Simulation summary

CuGaAl2 (Cmcm, #63) by GGA-PBEsol -> electron-phonon resistivity at 300 K 10.1 micro-ohm cm
Y2Zn2Te (P-6m2, #187) by GGA-PBEsol -> electron-phonon resistivity at 300 K 56.0 micro-ohm cm
NbTi2C2N (P3m1, #156), on the lattice of HfTi2C2N by GGA-PBEsol -> electron-phonon resistivity at 300 K 32.2 micro-ohm cm
CaLaCu2As2 (P-3m1, #164) by r2SCAN meta-GGA -> electron-phonon resistivity at 300 K 71.5 micro-ohm cm
rutile-type iridium oxide, +3% uniaxial strain along [001] by GGA-PBEsol -> electron-phonon resistivity at 300 K 8.1 micro-ohm cm [experiment: unstrained IrO2 (rutile, P42/mnm): resistivity = 49 μΩ cm (300 K)]
Sc2GeTe (P63/mmc, #194) by r2SCAN meta-GGA (remark: doubtful) -> electron-phonon resistivity at 300 K 29.7 micro-ohm cm
LaYCu2 (Amm2), on the lattice of LaYPd2 by GGA-PBEsol -> electron-phonon resistivity at 300 K 65.1 micro-ohm cm
Nb2SiSb3 (P-4m2, #115) by GGA-PBEsol -> electron-phonon resistivity at 300 K 52.7 micro-ohm cm
Y2CdCu3 (P4mm, #99) by r2SCAN meta-GGA -> electron-phonon resistivity at 300 K 21.6 micro-ohm cm
Rh4CuAl5 (P-6m2) by r2SCAN meta-GGA -> electron-phonon resistivity at 300 K 13.8 micro-ohm cm
VTiWSi6 (P2, #3) by GGA-PBEsol -> electron-phonon resistivity at 300 K 37.6 micro-ohm cm
HfTiZn2 (Fm-3m) by GGA-PBEsol (remark: doubtful) -> electron-phonon resistivity at 300 K 24.5 micro-ohm cm
SrPdZn2 (R3m, #160) by r2SCAN meta-GGA -> electron-phonon resistivity at 300 K 18.2 micro-ohm cm
Pd3Cd (Pmm2) by GGA-PBEsol -> electron-phonon resistivity at 300 K 11.3 micro-ohm cm
PtGe2 (platinum digermanide) (Pnnm, #58) by GGA-PBEsol -> electron-phonon resistivity at 300 K 24.9 micro-ohm cm [experiment: resistivity = 28.2 μΩ cm]
Sc4CS3 (Cmmm, #65) by r2SCAN meta-GGA -> electron-phonon resistivity at 300 K 27.0 micro-ohm cm
Ti3TaZn2 (P-3m1, #164) by GGA-PBEsol (remark: doubtful) -> electron-phonon resistivity at 300 K 91.0 micro-ohm cm
ZrAu (P4/nmm, #129) by GGA-PBEsol -> electron-phonon resistivity at 300 K 13.8 micro-ohm cm
Zr2SbP (P63/mmc) by GGA-PBEsol -> electron-phonon resistivity at 300 K 26.9 micro-ohm cm
LaY4Cd (P4/mmm, #123) by GGA-PBEsol -> electron-phonon resistivity at 300 K 98.2 micro-ohm cm
Ca2La2Rh (P4/mmm, #123) by r2SCAN meta-GGA -> electron-phonon resistivity at 300 K 69.4 micro-ohm cm
TaRh2Al3 (P4mm) by r2SCAN meta-GGA -> electron-phonon resistivity at 300 K 46.6 micro-ohm cm
ordered Ti1.5Zr0.5CAs (P3m1, #156) by GGA-PBEsol -> electron-phonon resistivity at 300 K 38.3 micro-ohm cm
MoCuAl4 (P4/mmm, #123) by r2SCAN meta-GGA -> electron-phonon resistivity at 300 K 23.4 micro-ohm cm
Mg3Pd4Al2 (P-3m1, #164) by r2SCAN meta-GGA -> electron-phonon resistivity at 300 K 8.3 micro-ohm cm
Ta2Mo4C3N3 (P3m1, #156) by r2SCAN meta-GGA -> electron-phonon resistivity at 300 K 29.1 micro-ohm cm
TaZrVN3 (P-6, #174) by GGA-PBEsol -> electron-phonon resistivity at 300 K 43.6 micro-ohm cm
TaAlSi (P3212, #153) by GGA-PBEsol -> electron-phonon resistivity at 300 K 32.0 micro-ohm cm
PdNiGe (P4/nmm, #129) by r2SCAN meta-GGA -> electron-phonon resistivity at 300 K 11.7 micro-ohm cm
C54 titanium digermanide (Fddd, #70) by GGA-PBEsol -> electron-phonon resistivity at 300 K 13.1 micro-ohm cm [experiment: resistivity = 20 μΩ cm]
CaAg5Si (P4/mmm, #123), on the lattice of CaPd5Si by r2SCAN meta-GGA -> electron-phonon resistivity at 300 K 10.0 micro-ohm cm
Nb3Mo4 (R-3m, #166) by GGA-PBEsol -> electron-phonon resistivity at 300 K 5.0 micro-ohm cm